DFT results

Q: What does DFT (r2SCAN) give for a substitutional gallium impurity at the iron site in FeZnSn2O6 [R3, #146] (1-in-4 replacement) (remark: doubtful: the cells may differ in a second way, such as a distortion that only some of them made, so their differences needn't come from the stated change)?
A: The substitutional energy is -1.04 eV.

Task: estimate the TM result for a substitutional carbon impurity at the nitrogen site in Ti4BN2 [Cmcm, #63] (1-in-12 replacement) (remark: doubtful: it includes the strain energy of another functional's geometry).
Answer: substitutional energy 1.97 eV

Q: What does hybrid DFT (HSE06) give for a substitutional cadmium impurity at the magnesium site in Ba2MgAu3Zn4 [P-4m2, #115] (1-in-4 replacement)?
A: The substitutional energy is -0.10 eV.

Q: What does PET-OMat-S (machine-learned potential) give for a substitutional iron impurity at the vanadium site in D022 VPt3 (1-in-9 replacement)?
A: The substitutional energy is 1.18 eV.